Simulation summary

C6H6 adsorbed on clean W(110) (lateral cell area 1.13 nm², under 10 Pa of gas) was studied in transition-state theory on rev-vdW-DF2//r2SCAN+rVV10 (remark: this method missed its lab check on desorption), where its log10 of the fractional coverage of physisorbed or chemisorbed intact molecules in equilibrium with the gas at 250 °C, not counting reactions equals 0.0.
Within transition-state theory on rev-vdW-DF2//r2SCAN+rVV10, B2H6 adsorbed on clean Si(100)-p(2×2) with buckled dimers (lateral cell area 1.18 nm², under 10 Pa of gas) (remark: this method missed its lab check on desorption) is found to have a log10 of the fractional coverage of physisorbed or chemisorbed intact molecules in equilibrium with the gas at 250 °C, not counting reactions of -7.8.